Simulation summary

diamond cubic elemental silicon, Ge_Si–B_Si pair, charge -1, C3v symmetry, local vibrational mode: the highest of 2, 2-fold degenerate by DFT-r2SCAN → harmonic vibrational frequency shift on substituting ¹⁰B for the defect's ¹¹B 24.5 cm^-1